First-principles data

When rhombohedral CaSmAlSiO$_{6}$ (R3, #146) is calculated with HSE06 (remark: 4f levels left out), the calculated band gap is 6.45 eV. When tetragonal LiMgCdAlTe$_{4}$ (I-4, #82) is calculated with HSE06+D3, the calculated band gap is 2.73 eV. We ran HSE06 on hexagonal InAlO$_{3}$ (P6$_{3}$/mmc, #194) and found that its calculated band gap is 4.11 eV. When AcInO3 (R3c) is calculated with HSE06, the calculated band gap is 3.97 eV. When triclinic sodium orthovanadate (Na$_{3}$VO$_{4}$) (P-1, #2) is calculated with r2SCAN, the calculated band gap is 4.28 eV. When triclinic Ge$_{4}$Te$_{3}$Se$_{4}$ (P-1, #2) is calculated with r2SCAN+rVV10, the calculated band gap is 0.45 eV. When triclinic BiSeO$_{4}$ (P-1, #2) is calculated with HSE06+D3, the calculated band gap is 4.01 eV. We ran DD-r2SCANH on AlO(OH) (Pmn21) and found that its calculated band gap is 9.99 eV. When SnTa2O6 (C2/c) is calculated with r2SCANh, the calculated band gap is 3.03 eV. We ran HSE06 on cubic HfPdGe (F-43m, #216) and found that its calculated band gap is 0.79 eV. When tetragonal Ba$_{4}$ZnInNb$_{2}$O$_{12}$ (P4/mmm, #123) is calculated with r2SCAN, the calculated band gap is 0.00 eV. When cubic K$_{2}$LiGdH$_{6}$ (Fm-3m, #225) is calculated with HSE06, the calculated band gap is 3.19 eV.